We ran DFT (PBEsol) on LiTaIrGa [No. 216] and found that its lowest zone-center optical phonon frequency (negative if imaginary) is 170.8 cm-1, its ε∞ (isotropic average) is 20.06, its lattice thermal conductivity (κxx + κyy + κzz)/3 at 300 K is 24.68 W/mK, its directionally averaged lattice thermal conductivity at 300 K without isotope scattering is 25.26 W/mK, its long-wavelength index of refraction (isotropic average) is 4.479 and its birefringence n∥ − n⊥ relative to the optic axis is 0.000.

When Sr₂NiP [No. 38] is calculated with HSE06 hybrid DFT (remark: doubtful: it includes the strain energy of another functional's geometry), the formation energy is -0.63 eV/atom.

When Rh₂PdAl₃ [No. 123] is calculated with LAK, the atomic volume is 14.0 Å³ per atom.

We ran PET-OMat-S (machine-learned potential) on RbMg₄Sb₃ [No. 123] and found that its C44 is 4.18 GPa, its Poisson's ratio (Voigt–Reuss–Hill average) is 0.284, its polycrystalline longitudinal sound velocity is 3.061 km s⁻¹, its S-wave velocity of the polycrystalline material is 1.681 km s⁻¹ and its Debye temperature from elastic constants is 175.6 K.

When ScRh₂Cu [No. 123] is calculated with PET-OMat-S (machine-learned potential), the atomic volume is 14.7 Å³ per atom.

We ran r2SCAN meta-GGA on GeS2 [I-42d] (+2.4% uniaxial strain along [110], other dimensions held) and found that its average nearest-neighbor distance is 2.230 Å, its shortest Ge–neighbor distance in the first coordination shell is 2.230 Å and its longest Ge–neighbour distance in the first coordination sphere is 2.231 Å.

We ran HSE06+D3 on HfS₂BrCl [No. 1] and found that its theoretical band gap is 2.61 eV.

When InBiTe2 [C2/m] is calculated with HSE06 hybrid DFT, the Debye temperature from elastic constants is 120.8 K.

When ordered In₀.₂Al₀.₈Sb₀.₆As₀.₄ [No. 160] is calculated with r2SCAN+SOC (remark: doubtful: it includes the strain energy of another functional's geometry), the formation energy is -0.34 eV/atom.

When Sr₂MgCu [No. 99] is calculated with DFT (PBEsol), the C13 is 16.53 GPa, the C33 is 39.78 GPa, the C44 is 13.11 GPa, the orientationally averaged unscreened plasma frequency is 3.752 eV, the ab-plane unscreened plasma frequency is 3.613 eV and the Drude plasma frequency for light polarized along c is 4.017 eV.

We ran DFT (PBEsol) on Rb₂KTlBr₄ [No. 10] (remark: without LO-TO splitting) and found that its ω_max(Γ) is 117 cm-1.

We ran GAM on Sc₃Ir₂Sn₃ [No. 189] and found that its atomic volume is 20.0 Å³ per atom.

When ordered Hg₀.₄Cd₀.₆ [No. 12] is calculated with DFT-LDA (remark: doubtful: it relaxed to a cell whose proportions differ from the given one's by over 8%; without LO-TO splitting), the ω_max(Γ) is 156 cm-1.

When CaSnWO₆ [No. 149] is calculated with r2SCAN meta-GGA, the atomic volume is 13.4 Å³ per atom.

We ran PBEsol+D3(BJ) on Rb₂HgGeSe₄ [No. 121] (biaxially strained by -1% in the (100) plane) and found that its atomic volume is 26.6 Å³ per atom.

We ran HSE12s on VCo3S4 [P-43m] and found that its theoretical band gap is 0.00 eV.